Computed values

cubic Al$_{2}$RhIr [Fm$\bar{3}$m], (110) surface plane, slab thickness = 4.2 Å by sX-LDA => density of states within about 0.2 eV of the Fermi energy 0.398 states/eV per atom
rhombohedral In$_{2}$Zn$_{2}$Mg$_{2}$Sr [R$\bar{3}$m] by GAM => density of states within about 0.2 eV of the Fermi energy 0.368 states/eV per atom
Sc3FeIn3Ge2 [P-62m] by r2SCAN+SOC => density of states within about 0.2 eV of the Fermi energy 0.279 states/eV per atom
tetragonal ZnZr$_{2}$Y [P4mm], (110) surface plane, slab thickness = 4.6 Å by PBEsol => density of states within about 0.2 eV of the Fermi energy 1.170 states/eV per atom
cubic InCuRhZr [F$\bar{4}$3m] by PBEsol => density of states within about 0.2 eV of the Fermi energy 0.716 states/eV per atom, average electron speed at the Fermi level 3.511 10⁵ m/s, Hill shear modulus 42.64 GPa, Young's modulus (Voigt–Reuss–Hill average) 117.3 GPa, second-order elastic constant C$_{11}$ 187.2 GPa, second-order elastic constant C$_{12}$ 142.2 GPa
Nb4B2SnAs [P-6m2], (11-20) surface, 5.0 Å film by PBEsol => density of states within about 0.2 eV of the Fermi energy 0.562 states/eV per atom
monoclinic Mo$_{2}$V [P2$_{1}$/m], (010) surface plane, slab thickness = 10.9 Å by PBEsol => density of states within about 0.2 eV of the Fermi energy 0.872 states/eV per atom
AlCoVTi, film with its surfaces parallel to the (110) planes, thickness ≈ 8 Å, Ga substituted for the outermost Al by BEEF-vdW => density of states within about 0.2 eV of the Fermi energy 0.730 states/eV per atom, spin polarization ratio near the Fermi energy 23.94 %, maximum site-projected spin moment 2.095 μB
orthorhombic NiNbGe [Pnma], (010) surface plane, slab thickness = 5.6 Å by r2SCAN+rVV10 => density of states within about 0.2 eV of the Fermi energy 0.724 states/eV per atom
TaSn [P213] by PBEsol => density of states within about 0.2 eV of the Fermi energy 0.370 states/eV per atom
monoclinic FeSrO$_{2}$Cl [C2/m], (100) surface plane, slab thickness = 9.5 Å by PBEsol (remark: not the ground state) => density of states within about 0.2 eV of the Fermi energy 0.464 states/eV per atom, spin polarization ratio near the Fermi energy -58.03 %, maximum site-projected spin moment 3.007 μB
hexagonal Ti$_{2}$ZrHf$_{6}$ [P6/mmm] by optB88-vdW => density of states within about 0.2 eV of the Fermi energy 0.957 states/eV per atom
tetragonal Sc$_{5}$Sb$_{4}$S [I4/mmm], (100) surface plane, slab thickness = 8.1 Å by HSE03 => density of states within about 0.2 eV of the Fermi energy 0.346 states/eV per atom
tetragonal InAgAu$_{2}$ [I$\bar{4}$m2], (100) surface plane, slab thickness = 4.1 Å by PBEsol (remark: doubtful) => density of states within about 0.2 eV of the Fermi energy 0.253 states/eV per atom
tetragonal AgZr$_{4}$Hf [P4/mmm], (110) surface plane, slab thickness = 4.4 Å by r2SCAN => density of states within about 0.2 eV of the Fermi energy 1.076 states/eV per atom
hexagonal Zr$_{3}$Y [P6$_{3}$/mmc], (10$\bar{1}$0) surface plane, slab thickness = 11.4 Å by r2SCAN => density of states within about 0.2 eV of the Fermi energy 1.128 states/eV per atom